r²SCAN+D4 predicts that SbSCl₇ (P1̄) has a calculated band gap of 2.00 eV.
PBE gives the lithium thorium zinc silicide LiThZn₂Si₂ (P3̄m1) a density of 6.59 g/cm³, an energy above competing phases of 4 meV/atom, a cohesive energy of 3.61 eV/atom and a states at Fermi level of 0.39 per eV per atom.
HSE06 gives the thallium strontium bromide TlSrBr₃ (Pnma) a calculated least direct gap of 4.63 eV.
r2SCAN gives Mo₃Be intermetallic (Pm3̄n) a density of 8.79 g/cm³, an energy above competing phases of 126 meV/atom, a cohesive energy of 5.17 eV/atom and a states at Fermi level of 0.75 per eV per atom. Measurements on Mo3Be (Pm-3n) find a density of 8.425 g/cm³ (X-ray density).
r²SCAN+rVV10 gives SbAsTe₃ (R3c) an exfoliation energy of 16.9 meV/Å².
r2SCAN gives CoBe₃ intermetallic (Pmmn) a density of 4.35 g/cm³, an energy above competing phases of 15 meV/atom, a cohesive energy of 4.24 eV/atom and a states at Fermi level of 0.27 per eV per atom.
r²SCAN+rVV10 gives the lanthanum manganese oxide La₂MnO₄ (I4/mmm) (remark: the magnetic order is undecided) a largest atomic moment of 3.65 μB, a magnetisation of 0.55 T, a size of the spin polarisation at Fermi level of 29 % and a lead of parallel spins over the best other order of 0.9 meV per magnetic atom.
r²SCAN+U gives FeClF₂ (Cc) a largest altermagnetic splitting of 0.23 eV, a mean altermagnetic splitting of 0.051 eV and a lead of the best altermagnetic order over the best other of 0.6 meV per magnetic atom.
Boltzmann equation in PET-MAD (on a structure that the potential relaxed and DFT didn't) predicts that BaTe2 (I4/mcm) (temperature: 300) has a mean lattice thermal conductivity at 300 K by the Boltzmann equation in a learned potential of 1.60 W/(m K), a lattice thermal conductivity in its best direction at 300 K by the Boltzmann equation in a learned potential of 1.70 W/(m K), a lattice thermal conductivity in its worst direction at 300 K by the Boltzmann equation in a learned potential of 1.50 W/(m K), a ratio of the best direction's lattice thermal conductivity to the worst's at 300 K by the Boltzmann equation in a learned potential of 1.10, a mean lattice thermal conductivity with one isotope of each element at 300 K by the Boltzmann equation in a learned potential of 1.60 W/(m K) and a mean width of the phonons, as a share of their frequency, at 300 K by the Boltzmann equation in a learned potential of 2.4 %.
r²SCAN+rVV10 gives Ba₆Bi₂AsN (Fm3̄m) a net moment of 0.00 μB per atom.
HSE06 predicts that Cs4FeS2I2 (Immm) has a band gap by HSE06 of 3.35 eV.
r2SCAN predicts that inverse perovskite Sc₃InN has an energy of formation of -1.27 eV per atom.
PBE predicts that Fe₆GaSn intermetallic (Fm3̄m) has an energy of formation of 0.00 eV per atom.
r²SCAN with spin-orbit coupling gives the cesium radium bromide CsRa₂Br₅ (I4/mcm) a band gap with spin-orbit coupling in r2SCAN of 4.84 eV.
r²SCAN+U predicts that the calcium nickel iridium oxide Ca₂NiIrO₆ (P2₁/c) has a volume of 11.3 Å³ per atom.
r2SCAN predicts that the potassium lithium manganese sulfide K₂Li₃MnS₄ (Ibam) has a net moment of 0.00 μB per atom.
HSE06 predicts that the calcium titanium oxide Ca₃Ti₂O₇ (I4/mmm) has a volume of 11.9 Å³ per atom.
r2SCAN predicts that Ru₂B₉N₉ (R3m) has a volume of 6.8 Å³ per atom.
r2SCAN gives KAlO2 (Fd-3m) an energy of formation of -2.73 eV per atom. In the lab, KAlO2 (Pbca) shows a formation enthalpy of -1141 kJ/mol, or -2.956 eV/atom (298 K).
r2SCAN predicts that the magnesium vanadium oxide Mg₄VO₅ (Immm) has a net moment of 0.00 μB per atom.
r²SCAN0 predicts that CsCl-type CsBr has a calculated band gap of 6.77 eV. In the lab, it shows a band gap of 7.3 eV.
r2SCAN gives the yttrium chromium oxide YCr₂O₆ (P3̄1m) a density of 4.74 g/cm³, an energy above competing phases of 89 meV/atom, a cohesive energy of 5.66 eV/atom and a states at Fermi level of 0.28 per eV per atom.
PBE gives the terbium tungsten boride Tb₃W₂B₁₀ (P6/mmm) a shear modulus of 184.7 GPa and a Young's modulus of 433 GPa.
HSE06 predicts that ThGe₂O₆ (P6₃/mcm) has a calculated band gap of 6.08 eV.